First-principles data

CuZnGaSe3 (Cm) was studied in an optimally tuned hybrid (PBE-based), where its tuned short-range exact-exchange admixture equals 32.0 % and its Wannier spread Ω of the orbital used for tuning equals 2.53 Å².

Within an optimally tuned hybrid (PBE-based), PdPS (Pbcn) is found to have a tuned short-range exact-exchange admixture of 20.2 % and a Wannier spread Ω of the orbital used for tuning of 1.27 Å².

Within an optimally tuned hybrid (PBE-based), CsSrI$_3$ (cesium strontium iodide) (Cmcm) is found to have a tuned short-range exact-exchange admixture of 51.7 % and a Wannier spread Ω of the orbital used for tuning of 2.57 Å².

Within an optimally tuned hybrid (PBE-based), Zn$_2$GaO$_2$N (Cmc2$_1$) is found to have a tuned short-range exact-exchange admixture of 23.8 % and a Wannier spread Ω of the orbital used for tuning of 1.54 Å².

Within an optimally tuned hybrid (PBE-based), ZnGeAsP (I2$_1$2$_1$2$_1$) is found to have a tuned short-range exact-exchange admixture of 24.9 % and a Wannier spread Ω of the orbital used for tuning of 3.40 Å².

CuZnScTe$_3$ (C2/m) was studied in an optimally tuned hybrid (PBE-based), where its tuned short-range exact-exchange admixture equals 32.7 % and its Wannier spread Ω of the orbital used for tuning equals 3.28 Å².

Within an optimally tuned hybrid (PBE-based), Mg3TeSe2 (Immm) is found to have a tuned short-range exact-exchange admixture of 36.9 % and a Wannier spread Ω of the orbital used for tuning of 2.98 Å².

Ba$_6$ZrO$_8$ (Fm-3m) was studied in an optimally tuned hybrid (PBE-based), where its tuned short-range exact-exchange admixture equals 24.7 % and its Wannier spread Ω of the orbital used for tuning equals 1.81 Å².

Ag$_2$Al$_2$Te$_3$Se (C2) was studied in an optimally tuned hybrid (PBE-based), where its tuned short-range exact-exchange admixture equals 34.5 % and its Wannier spread Ω of the orbital used for tuning equals 3.09 Å².

Within an optimally tuned hybrid (PBE-based), Ca$_2$HfO$_4$ (P4$_2$/ncm) is found to have a tuned short-range exact-exchange admixture of 27.8 % and a Wannier spread Ω of the orbital used for tuning of 1.14 Å².

Within an optimally tuned hybrid (PBE-based), stannite Cu$_2$BeSnS$_4$ is found to have a tuned short-range exact-exchange admixture of 25.5 % and a Wannier spread Ω of the orbital used for tuning of 0.78 Å².

CuZn$_2$GaTe$_4$ (I-42m) was studied in an optimally tuned hybrid (PBE-based), where its tuned short-range exact-exchange admixture equals 29.7 % and its Wannier spread Ω of the orbital used for tuning equals 8.36 Å².

Within an optimally tuned hybrid (PBE-based), BaCu$_2$GeS$_4$ (P3$_1$21) is found to have a tuned short-range exact-exchange admixture of 26.7 % and a Wannier spread Ω of the orbital used for tuning of 0.69 Å².

tetragonal barium peroxide was studied in an optimally tuned hybrid (PBE-based), where its tuned short-range exact-exchange admixture equals 34.6 % and its Wannier spread Ω of the orbital used for tuning equals 1.81 Å².

Within an optimally tuned hybrid (PBE-based), Cd$_4$TeS$_3$ (P-43m) is found to have a tuned short-range exact-exchange admixture of 34.6 % and a Wannier spread Ω of the orbital used for tuning of 3.46 Å².

HfZrO$_4$ (HZO) (P-4m2) was studied in an optimally tuned hybrid (PBE-based), where its tuned short-range exact-exchange admixture equals 25.6 % and its Wannier spread Ω of the orbital used for tuning equals 1.18 Å².